o-HfO2 (Pca21), Mg_Hf–Si_Hf pair, charge -1, spin 1/2, about C1 symmetry, nucleus: O with 1 Si at 1.89 Å and 2 Hf at 2.09 to 2.21 Å, 2.19 Å from the atom with the most spin by r2SCAN on HSE06 geometries (remark: this charge is never the stable one; the electron may be partly the host's own; in a test radical the isotropic part was over 25% off the all-electron value) -> isotropic ¹⁷O hyperfine coupling a -65.9 MHz, axial ¹⁷O hyperfine coupling b (A∥ = a + 2b) -43.9 MHz
monoclinic ZrO2, Rh_Zr, charge +1, spin 1, about C1 symmetry, nucleus: O with 1 Rh at 2.03 Å and 3 Zr at 2.19 to 2.32 Å, 2.03 Å from the atom with the most spin by HSE06 -> isotropic ¹⁷O hyperfine coupling a -0.01 MHz, axial ¹⁷O hyperfine coupling b (A∥ = a + 2b) 2.81 MHz, quadrupole coupling eQVzz/h of ¹⁷O -4.29 MHz, field-gradient asymmetry η 0.17, net spin on the atom (in its Voronoi cell) 0.044 electrons, net p spin on the atom (in its PAW sphere) 0.031 electrons
sapphire (Al2O3), Co_Al, charge +1, spin 1/2, about C3 symmetry, nucleus: O with 4 Al at 1.83 to 1.98 Å, 3.79 Å from the atom with the most spin, mean of 3 alike by HSE06 -> isotropic ¹⁷O hyperfine coupling a -0.73 MHz, axial ¹⁷O hyperfine coupling b (A∥ = a + 2b) -0.42 MHz, quadrupole coupling eQVzz/h of ¹⁷O 2.33 MHz, field-gradient asymmetry η 0.50, net spin on the atom (in its Voronoi cell) 0.001 electrons, net p spin on the atom (in its PAW sphere) 0.001 electrons